crystal & space group & case & method & remark & result \\
\hline
Mg2ZnCdW4O16 & C2 & - & DFT-PBEsol & - & atomic volume 11.4 Å³ per atom \\
Al₂AsGaSb₂ & Imm2, orthorhombic & - & rSCAN & doubtful: it includes the strain energy of another functional's geometry & formation energy -0.33 eV/atom \\
(111)-oriented Al₃Cu surface & Pm3̄m, cubic & slab thickness = 6.7 Å & DFT (LDA) & - & work function Φ 4.28 eV \\
Sc4AlInN6 & Cmmm & neutral Al-on-Sc antisite (site 1 of 2), 24-atom cell, from the pure elements & LAK & doubtful: it includes the strain energy of another functional's geometry & formation enthalpy 2.03 eV \\
A15 trichromium silicide & - & gallium at the silicon position (GaSi), 1 in every 8 substituted & r2SCAN+rVV10 & - & average DOS within approximately ±0.4 eV of the Fermi level 0.643 states/eV per atom \\
Al₂B₃GaN₃P₃ & P31m, trigonal & - & PBE0@PBE & - & theoretical bandgap energy 2.47 eV \\
Si (silicon) & R3̄m, rhombohedral & neutral copper interstitial (Cuᵢ), biaxially strained by +1% in the (111) plane, cell of 32 atoms & DFT-PBEsol & - & displacement d_max of the most displaced host atom 0.076 Å \\
(112̄0)-oriented AlInO₃ surface & R3c, rhombohedral & slab thickness = 7.7 Å & PBE+D3 & - & theoretical bandgap energy 1.83 eV \\
GeN₈Si₃Zn₄ & P4̄, tetragonal & - & DFT-r2SCAN & - & lattice parameter a 4.471 Å; unit-cell parameter c 8.413 Å \\
(101̄0)-oriented Ni₂Pd surface & P3̄m1, trigonal & slab thickness = 11.4 Å & DFT-PBE & - & work function Φ 4.87 eV \\
ZnSe (zinc(II) selenide) & - & thin film exposing the (101̄0) face, roughly 14 Å in thickness, outermost Se sites occupied by Te & DFT-PBEsol & - & electron affinity χ 3.88 eV \\
CoNiGe2 & Pmn21 & (010) surface, 5.3 Å film & DFT-r2SCAN & - & specific surface energy 2.29 J/m2 \\
MgHgSe2 & R3m & (11-20) surface, 8.6 Å film & r2SCAN+D3(BJ) & - & theoretical bandgap energy 1.75 eV \\
Ga₆NP₅ & P31m, trigonal & - & DFT-r2SCAN & - & formation energy -0.47 eV/atom \\
Al₃CoPtRh & Immm, orthorhombic & - & WC & - & average DOS within approximately ±0.4 eV of the Fermi level 0.368 states/eV per atom \\
Pb₅S₄Se & Immm, orthorhombic & - & AM05 & - & theoretical direct gap Eg,dir 0.499 eV \\